Calculated properties

optB88-vdW//rev-vdW-DF2 predicts that Si3H8 adsorbed on Si-terminated Mo3Si(110) precovered with 8.9 Cl per nm² (1.35 nm² cell) (remark: the same calculation in rev-vdW-DF2 missed its lab check on clean surfaces) has an Ead (negative = bound) of -0.49 eV.

r2SCAN predicts that an O atom (bonded to 1 In, 1 Ga and 1 Zn at 1.84 to 2.18 Å) in amorphous multicomponent oxide with In, Ga and Zn cations in a mole ratio of 2:1:3 (defect-free, melt-quenched sample 7) (remark: such values missed their lab check; a learned potential made the glass) has a ¹⁷O quadrupole coupling constant (C_Q) of -4.21 MHz and an electric field gradient asymmetry parameter of 0.42.

PBE0-D3(BJ)//ωB97X-D3(BJ) gives the protolysis reaction CH3OH + Si(CH3)2(N(CH3)2)(OCH3) → CH4 + Si(CH3)(N(CH3)2)(OCH3)2 in the gas phase a ΔHr(T = 298 K) of -112.1 kJ mol⁻¹.

r2SCAN gives an In atom (bonded to 6 O at 2.14 to 2.27 Å) in amorphous InGaO_x (In/Ga = 3/1) (defect-free, melt-quenched sample 5) (remark: such values missed their lab check, which had only other elements; a learned potential made the glass) a QCC C_Q for In-115 of 127 MHz and an electric field gradient asymmetry parameter of 0.77.

LAK on r2SCAN geometries predicts that an O atom (bonded to 2 In and 2 Zn; 3.45 Å from the defect) at interstitial H (charge +1; as a hydroxyl; nearest metals Zn at 2.2 Å, In at 2.5 Å, In at 2.7 Å, Zn at 2.8 Å and Zn at 2.9 Å) in amorphous InZnO_x (In/Zn = 1/2) (remark: such values missed their lab check; a learned potential made the glass) has a ¹⁷O quadrupole coupling constant (C_Q) of -2.36 MHz.

one-shot HSE06 on r2SCAN+rVV10 orbitals and geometries predicts that a free-standing (-111) slab of monoclinic (P21/c) Hf0.5Zr0.5O2 with 6 cation layers (Hf–Zr alternating planes, no adsorbates, 2 Lu_Hf + 1 V_O / 44 Å², dopants in cation layer 2 counted from the surface) (remark: the same calculation in r2SCAN+rVV10 missed its lab check; includes a move of the O vacancy to the surface) has a ΔE_seg(Lu) relative to the middle of the film, < 0 if favorable of -0.478 eV per Lu.

binary-encounter-Bethe (BEB) theory on G0W0 levels//ωB97X-D3(BJ) gives gaseous CuCl(NH3) (name: amminechlorocopper) (remark: not checked against measurements) a Maxwellian electron-impact ionization rate coefficient at Te = 2 eV of 4.1e-16 m³/s, a Maxwellian electron-impact ionization rate coefficient at Te = 3 eV of 2.7e-15 m³/s, a Maxwellian electron-impact ionization rate coefficient at Te = 5 eV of 1.5e-14 m³/s and a Maxwellian electron-impact ionization rate coefficient at Te = 10 eV of 7e-14 m³/s.

r2SCAN with HSE06 band edges gives an As_O center in ordered Hf0.5Zr0.5O2 (P-1, no. 2) (ordered alloy, host site 2i (neighbors: 1 × Hf, 2 × Zr, 1 × O, ⟨d⟩ = 2.20 Å)) (remark: a charge may not be stable; the host's gap may be too narrow; this method missed its lab check) a (2+/3+) thermodynamic transition level above the valence band edge of 2.69 eV, a (2+/3+) thermodynamic transition level below the conduction band edge of 2.69 eV, a (+/2+) thermodynamic transition level above the valence band edge of 2.73 eV and a (+/2+) thermodynamic transition level below the conduction band edge of 2.65 eV.